Simulation summary

(Sc, W)-codoped t-ZrO₂ (P42/nmc) with dopants on 12.5% and 6.25% of cation sites, respectively, zero stress, one Zr₂₆Sc₄W₂O₆₄ special quasirandom structure (SQS) by r²SCAN+rVV10 → average volume per cation 33.52 Å^3
wurtzite AlN with Fe on 8.33% of the cation sites, stress-free, one quasi-random Al44Fe4N48 cell, lowest unconstrained path found for polarization reversal in 48 formula units by r²SCAN+rVV10 → volume per cation at the transition state 21.39 Å^3, c/a ratio at the transition state 1.619, computed band gap (at the transition state) 1.55 eV
polar orthorhombic HfO₂ (space group 29) with cation-site Gd at 6.25% and compensating O vacancies on 1.56% of the O sublattice, (001) film with εxx = εyy = -1% in the film plane, one Hf₃₀Gd₂O₆₃ SQS supercell, homogeneous reversal via space group Pbcm, O atoms traversing the cation planes by r²SCAN+rVV10 (remark: 4f levels left out) → volume per cation at the transition state 32.65 Å^3, computed band gap (at the transition state) 3.83 eV
polar orthorhombic Hf₀.₅Zr₀.₅O₂ (space group 29) with cation-site Ca at 6.25% and compensating O vacancies on 3.12% of the O sublattice, polar-phase (001) in-plane lattice, ε∥ = +2%, this phase in its lowest-energy epitaxial orientation, single quasirandom Hf₁₅Zr₁₅Ca₂O₆₂ supercell by r²SCAN+rVV10 → average volume per cation 34.45 Å^3, (σxx + σyy)/2 with z along the plane normal, tensile positive 4.9 GPa
polar orthorhombic ZrO₂ (space group 29) with cation-site Tm at 6.25% and compensating O vacancies on 1.56% of the O sublattice, zero stress, one Zr₃₀Tm₂O₆₃ special quasirandom structure (SQS) by r²SCAN+rVV10 → average volume per cation 34.20 Å^3, mean polar shift of the anions from ideal fluorite positions 0.270 Å
polar orthorhombic Hf₀.₅Zr₀.₅O₂ (space group 29) with cation-site Ba at 3.12% and compensating O vacancies on 1.56% of the O sublattice, polar-phase (111) in-plane lattice, ε∥ = 0%, this phase in its lowest-energy epitaxial orientation, single quasirandom Zr₁₆Hf₁₅BaO₆₃ supercell by r²SCAN+rVV10 → average volume per cation 33.80 Å^3, (σxx + σyy)/2 with z along the plane normal, tensile positive -0.2 GPa
antipolar o-HfO₂ (Pbca) with 12.5% Gd cation substitution compensated by 3.12% vacancies on the O sublattice, polar-phase (111) in-plane lattice, ε∥ = -2%, this phase in its lowest-energy epitaxial orientation, single quasirandom Hf₂₈Gd₄O₆₂ supercell by r²SCAN+rVV10 → average volume per cation 33.31 Å^3, (σxx + σyy)/2 with z along the plane normal, tensile positive -6.6 GPa
polar orthorhombic ZrO₂ (space group 29) with a cation-site Sn fraction of 6.25%, polar-phase (001) in-plane lattice, ε∥ = -2%, this phase in its lowest-energy epitaxial orientation, single quasirandom Zr₃₀Sn₂O₆₄ supercell by r²SCAN+rVV10 → average volume per cation 33.91 Å^3, (σxx + σyy)/2 with z along the plane normal, tensile positive -0.4 GPa
tetragonal P42/nmc Hf₀.₅Zr₀.₅O₂ co-doped with Sc on 6.25% of cation sites and Cl on 3.12% of anion sites, zero stress, one Hf₁₅Zr₁₅Sc₂O₆₂Cl₂ special quasirandom structure (SQS) by r²SCAN+rVV10 (remark: the tetragonal cell is distorted, and is tetragonal only on average) → average volume per cation 34.25 Å^3
Ca-doped tetragonal (P42/nmc) Hf₀.₂₅Zr₀.₇₅O₂ with Ca on 6.25% of cation sites and compensating vacancies on 3.12% of O sites, zero stress, one Zr₂₃Hf₇Ca₂O₆₂ special quasirandom structure (SQS) by r²SCAN+rVV10 (remark: the tetragonal cell is distorted, and is tetragonal only on average) → average volume per cation 33.71 Å^3